Simulation summary

| compound | space group | case | functional | remark | result |
|---|---|---|---|---|---|
| SnSr$_{2}$SiGe | Pm | - | LDA | - | mean atomic volume 25.8 Å^3/atom |
| Bi4As2Se3 | P-3m1 | - | SevenNet-l3i5+D3(BJ) (machine-learned potential) | - | lowest Γ-point phonon frequency excluding acoustic modes (imaginary reported as negative) 29.31 1/cm |
| Rh2Co3Ni | C2/m | +2% uniaxial strain along [001], other dimensions held | SevenNet-l3i5 (machine-learned potential) | without LO-TO splitting | highest optical phonon frequency at Γ 299 1/cm |
| RbK3Na2As2 | P3m1 | - | LC-ωPBE | - | mean atomic volume 32.5 Å^3/atom |
| InSH | P$\bar{6}$m2 | - | rSCAN | - | mean atomic volume 14.4 Å^3/atom |
| ZrTi3N2S2 | P3m1 | - | r2SCAN-L | - | formation energy from the elements -1.71 eV per atom |
| SnCaAg$_{2}$S$_{4}$ | I$\bar{4}$2m | - | LAK | - | calculated minimum direct band gap 1.661 eV |
| ordered WS$_{1.5}$Te$_{0.5}$ | Pm | - | optPBE-vdW | - | formation energy from the elements -0.69 eV per atom |